Computed values

Q: What does spin-polarised G0W0 from r2SCAN (with r2SCAN+U's spin-orbit coupling added) give for SrV2O5 [Pmmn] (start: r²SCAN)?
A: The band gap by G0W0 from r2SCAN with spin-orbit coupling is 2.54 eV, the splitting of the conduction edge between the spins by G0W0 from r2SCAN with spin-orbit coupling is 0.00 eV and the margin from the conduction edge up to the lowest empty d level by G0W0 from r2SCAN with spin-orbit coupling is 0.00 eV.

Task: estimate the spin-polarised G0W0 from r2SCAN (with PBEsol+U's spin-orbit coupling added) result for inverse trirutile Cr2WO6 [P42/mnm] (start: r²SCAN).
Answer: band gap by G0W0 from r2SCAN with spin-orbit coupling 1.99 eV, splitting of the conduction edge between the spins by G0W0 from r2SCAN with spin-orbit coupling 0.00 eV and margin from the conduction edge up to the lowest empty d level by G0W0 from r2SCAN with spin-orbit coupling 0.00 eV

Task: estimate the spin-polarised G0W0 from r2SCAN (with PBEsol+U's spin-orbit coupling added) result for Mg2VO3 [No. 164] (start: r²SCAN).
Answer: band gap by G0W0 from r2SCAN with spin-orbit coupling 2.88 eV, splitting of the conduction edge between the spins by G0W0 from r2SCAN with spin-orbit coupling 0.00 eV and margin from the conduction edge up to the lowest empty d level by G0W0 from r2SCAN with spin-orbit coupling 0.88 eV